Computed values

Ca6S2OCl6 [P-31m]; rev-vdW-DF2 (remark: doubtful: it includes the strain energy of another functional's geometry); energy of mixing from Ca2SCl2 and Ca2OCl2 in the P-3m1 structure 31.32 meV/atom
Ca6SO2Cl6 [P-31m]; GAM (remark: doubtful: it includes the strain energy of another functional's geometry); energy of mixing from Ca2SCl2 and Ca2OCl2 in the P-3m1 structure 29.76 meV/atom